DFT results

RuAl(110) (clean surface), surface Ru atom (bonded to H, 6 Al and 4 Ru, and to 2 C and Pt of the adsorbate; 0.5 Å above the adsorbate-free surface's top heavy atom) beside intact adsorbed Pt(MeCp)Me3, coverage 1.00 per nm² by RPBE ΔSCF on r2SCAN+rVV10 geometries (remark: its lab check passed, but had no case like this; partly dissociated, with a bond stretched by over 18%; at best metastable, as a reacted form is lower) -> binding energy offset of the ruthenium 3d5/2 photoemission peak from the substrate's own peak 0.67 eV
adsorbate-free Mo (110) facet, Ru atom (in C5H5Ru; bonded to 5 C, and to 4 Mo of the surface) of the adsorbed product of the step RuCp2 → Ru(C5H5)* + C5H5*, coverage 0.89 per nm² by PBEsol ΔSCF on r2SCAN+rVV10 geometries (remark: not checked against measurements; the product may have lower forms; less sure for a transition metal in a compound) -> core-level Ru 3d5/2 binding-energy shift (relative to Ru bonded to 10 C in gaseous RuCp2, after adding the adsorbate-free surface's work function) -1.42 eV
adsorbate-free Ru (0001) facet, Ru atom (in C9H10O3Ru; bonded to 4 C and O, and to 2 Ru of the surface) of reacted tricarbonyl(2,3-dimethylbutadiene)ruthenium (split into C8H10O2Ru (on Ru) and CO (on Ru)), coverage 0.99 per nm² by RPBE ΔSCF on r2SCAN+rVV10 geometries (remark: not checked against measurements; other products may be lower; less sure for a transition metal in a compound) -> core-level Ru 3d5/2 binding-energy shift (relative to Ru bonded to 7 C in gaseous Ru(dmbd)(CO)3, after adding the adsorbate-free surface's work function) -2.13 eV